DFT results

Crystal, Symmetry, System, Method, Result, experimental value
orthorhombic MnP, Pnma, -, WC, magnetic moment per atom 0.65 μB per atom, saturation moment per atom = 0.645 μB (0 K)
rhombohedral Cs2WBr3Cl3, R3m, 1 + 1 superlattice, PBEsol, mean atomic volume 31.1 Å³ per atom, -